- cubic Pd3S2Sn2 (space group #199), neutral interstitial Sn, relative to the pure elements, supercell of 28 atoms: r2SCAN+D3(BJ) ΔE_f 1.96 eV
- tetragonal Pt6SbZn (space group #123), neutral Pt vacancy defect (next to 8 Pt and 4 Zn), relative to the pure elements, supercell of 32 atoms: DFT (PBEsol) ΔE_f 1.65 eV
- tetragonal O2TeY2 (space group #139), neutral Te vacancy defect, relative to the pure elements, supercell of 25 atoms: r2SCAN+D3(BJ)-ATM ΔE_f 4.10 eV
- LaNi3GaB (space group P-31m), neutral La vacancy (next to 6 B, 2 La and 12 Ni), 36-atom cell, from the pure elements: optB86b-vdW (remark: doubtful: it includes the strain energy of another functional's geometry) ΔE_f 1.75 eV
- Lu2Si2O7 (space group P21/c), neutral O vacancy (site 3 of 4), 44-atom cell, from the pure elements: r2SCAN+D3(BJ)-ATM (remark: doubtful: it includes the strain energy of another functional's geometry) ΔE_f 6.51 eV
- tetragonal CaCu2Sr2 (space group #127), neutral Ar in an interstitial position, relative to the pure elements, supercell of 30 atoms: PET-OMat-S (machine-learned potential) ΔE_f 0.69 eV
- tetragonal Pd9Te2Ti (space group #123), neutral Te vacancy defect, relative to the pure elements, supercell of 24 atoms: optB88-vdW (remark: doubtful: it includes the strain energy of another functional's geometry) ΔE_f 1.32 eV
- tetragonal IrTi2 (space group #139), neutral Ti vacancy defect, Ir-rich limit, 27-atom supercell: DFT (PBEsol) ΔE_f 2.67 eV
- trigonal C3In2N3Zr8 (space group #164), neutral Zr-on-In antisite, relative to the pure elements, supercell of 48 atoms: r2SCAN+D3(BJ) ΔE_f 1.58 eV
- trigonal Ag3Au2Y3 (space group #157), neutral C in an interstitial position, relative to the pure elements, supercell of 24 atoms: HSE06 hybrid DFT (remark: doubtful: it includes the strain energy of another functional's geometry) ΔE_f 2.01 eV
- orthorhombic CoGe4Ni (space group #69), neutral interstitial Ge, relative to the pure elements, supercell of 24 atoms: r2SCAN meta-GGA ΔE_f 3.52 eV
- monoclinic ordered BeCl1.5I0.5 (space group #8), neutral Be vacancy defect, relative to the pure elements, supercell of 36 atoms: rVV10 ΔE_f 4.08 eV